First-principles data

Ca2RhIn3 (P63/mmc) by r2SCAN meta-GGA -> unit cell dimension a 5.938 angstrom, lattice constant c 9.155 angstrom, density ρ 6.266 g/cm³, average nearest-neighbor distance 2.988 angstrom, smallest interatomic separation 2.840 angstrom
Nb2WCN2 (P-6m2) by r2SCAN meta-GGA -> unit cell dimension a 2.944 angstrom, lattice constant c 8.654 angstrom
Al8Nb3 (C2/m) by r2SCAN meta-GGA -> unit cell dimension a 9.456 angstrom, cell length b 3.814 angstrom, lattice constant c 9.968 angstrom, density ρ 4.689 g/cm³, average nearest-neighbor distance 2.709 angstrom, β angle of the conventional unit cell 103.0 deg
CaO8Ti2W (C2/m) by HSE06 hybrid DFT -> unit cell dimension a 7.245 angstrom, cell length b 6.300 angstrom, lattice constant c 6.524 angstrom, density ρ 5.031 g/cm³, average nearest-neighbor distance 1.886 angstrom, β angle of the conventional unit cell 97.07 deg
Bi3Te2Se (P-3m1) by r2SCAN+rVV10 -> unit cell dimension a 4.345 angstrom, lattice constant c 24.44 angstrom
cubic indium(III) nitride, Zr_In center, 3.7% Zr by r2SCAN meta-GGA -> unit cell dimension a 5.004 angstrom, average bond length at the dopant site (4 nearest neighbors) 2.088 angstrom, change in cell volume per atom 0.286 %
Ca4Rh2Zn3 (C2/m) by r2SCAN meta-GGA -> unit cell dimension a 15.79 angstrom, cell length b 3.988 angstrom, lattice constant c 7.091 angstrom, density ρ 4.443 g/cm³, average nearest-neighbor distance 2.698 angstrom, β angle of the conventional unit cell 109.7 deg
AgCd2InS4 (I-42m) by r2SCAN meta-GGA -> unit cell dimension a 5.892 angstrom, lattice constant c 11.52 angstrom
In3N6Sc2Y (Cm), O_N center (next to 3 In, 1 Sc and 2 Y), 8.33% O by r2SCAN meta-GGA -> unit cell dimension a 17.10 angstrom, cell length b 3.298 angstrom, lattice constant c 5.723 angstrom, average bond length at the dopant site (6 nearest neighbors) 2.402 angstrom, change in cell volume per atom 0.681 %
AlC3Mo2Nb2 (P6_3/mmc) by r2SCAN meta-GGA -> unit cell dimension a 3.120 angstrom, lattice constant c 23.67 angstrom
AuCo2S4 (I4_1/amd), Cu_Co center, 1 in 8 by GGA-PBEsol -> unit cell dimension a 6.798 angstrom, lattice constant c 9.586 angstrom, average bond length at the dopant site (6 nearest neighbors) 2.344 angstrom, change in cell volume per atom 1.392 %
MoPt2-type Pt2W, Zr_W center, 1 in 9 by r2SCAN meta-GGA -> unit cell dimension a 2.792 angstrom, cell length b 3.951 angstrom, lattice constant c 8.355 angstrom, average bond length at the dopant site (12 nearest neighbors) 2.818 angstrom, change in cell volume per atom 1.269 %
Cd2SeTe (Cm), Al_Cd center (site 3 of 4), 1 in 16 by r2SCAN meta-GGA -> unit cell dimension a 16.54 angstrom, cell length b 4.502 angstrom, lattice constant c 7.732 angstrom, average bond length at the dopant site (4 nearest neighbors) 2.570 angstrom, change in cell volume per atom -0.290 %
Mn3B2O6 (Pnnm), Se substituting for O (site 1 of 2), 1 in 24 by HSE06 hybrid DFT (remark: not the ground state) -> unit cell dimension a 4.752 angstrom, cell length b 5.793 angstrom, lattice constant c 8.771 angstrom, mean separation between the doped site and its nearest neighbour (NN) 1.918 angstrom, change in cell volume per atom 4.663 %
TiIrGe (P-62c), Zr substituting for Ti, 1 in 12 by r2SCAN meta-GGA -> unit cell dimension a 6.879 angstrom, lattice constant c 6.865 angstrom, average bond length at the dopant site (15 nearest neighbors) 3.027 angstrom, change in cell volume per atom 0.990 %
Li2Sb (P31c), Cd_Li center (13-fold site), 1 in 36 by r2SCAN meta-GGA -> unit cell dimension a 7.905 angstrom, lattice constant c 6.604 angstrom, average bond length at the dopant site (13 nearest neighbors) 3.141 angstrom, change in cell volume per atom 0.094 %